First-principles data

formula; symmetry; functional; mean distance from the Pt site to its first shell of neighbours [Å]
PdPt₃SiGe₃; Pm, monoclinic; GGA-PBEsol; 2.673
Pt₃Ni₃GeSi₂; Pm, monoclinic; GGA-PBEsol; 2.683
Fe3Pt5; Pm; GGA-PBEsol; 2.783